Computed values

Task: estimate the hybrid DFT (HSE06) result for the (110) surface of tetragonal Nb$_8$Au (I4/mmm) (thickness t = 13.7 Å).
Answer: electronic DOS in a window of about ±0.2 eV centered on the Fermi energy 0.847 states/eV per atom

Task: estimate the DFT (PBEsol) result for the (0001) surface of hexagonal MnFe$_3$ (P6$_3$/mmc) (thickness t = 5.8 Å) (remark: doubtful).
Answer: electronic DOS in a window of about ±0.2 eV centered on the Fermi energy 1.161 states/eV per atom, DOS spin polarization near E$_F$ -18.28 % and highest spin magnetic moment among all atomic sites 2.372 Bohr magnetons

Task: estimate the optB88-vdW result for tetragonal Ta$_2$W$_3$ (P4/mmm).
Answer: electronic DOS in a window of about ±0.2 eV centered on the Fermi energy 0.588 states/eV per atom

Task: estimate the HISS result for the (110) surface of Pd2Au2Al (I4/mmm) (8.2 Å film).
Answer: electronic DOS in a window of about ±0.2 eV centered on the Fermi energy 0.190 states/eV per atom

Q: What does DFT-LDA give for the (110) surface of Mg3Sc4Al (P4/mmm) (7.4 Å film)?
A: The electronic DOS in a window of about ±0.2 eV centered on the Fermi energy is 1.313 states/eV per atom.

Q: What does DFT (r2SCAN) give for the (101) surface of tetragonal Hf$_5$NbRu$_4$ (P4/mmm) (thickness t = 12.6 Å)?
A: The electronic DOS in a window of about ±0.2 eV centered on the Fermi energy is 0.510 states/eV per atom.

Q: What does DFT (PBEsol) give for the (010) surface of monoclinic TiWNi$_2$Si$_2$ (P2$_1$/m) (thickness t = 5.4 Å)?
A: The electronic DOS in a window of about ±0.2 eV centered on the Fermi energy is 0.773 states/eV per atom.

Task: estimate the DFT (r2SCAN) result for a slab model of the (010) surface of VRh$_5$ (thickness of about 11 Å, with substitution of the outermost Rh by Ru).
Answer: electronic DOS in a window of about ±0.2 eV centered on the Fermi energy 1.047 states/eV per atom

Q: What does MS-PBEl give for orthorhombic V$_2$Ru$_2$Ga (Cmcm)?
A: The electronic DOS in a window of about ±0.2 eV centered on the Fermi energy is 0.447 states/eV per atom.

Task: estimate the hybrid DFT (HSE06) result for the (110) surface of tetragonal Ir$_3$CuAl$_4$ (P4/mmm) (thickness t = 6.3 Å).
Answer: electronic DOS in a window of about ±0.2 eV centered on the Fermi energy 0.368 states/eV per atom

Q: What does DFT-LDA give for the (110) surface of ScTiNi2 (P4/mmm) (8.5 Å film)?
A: The electronic DOS in a window of about ±0.2 eV centered on the Fermi energy is 0.904 states/eV per atom.

Q: What does HSEsol give for Fe5Si (P4/mmm)?
A: The electronic DOS in a window of about ±0.2 eV centered on the Fermi energy is 0.353 states/eV per atom, the DOS spin polarization near E$_F$ is -35.92 % and the highest spin magnetic moment among all atomic sites is 3.030 Bohr magnetons.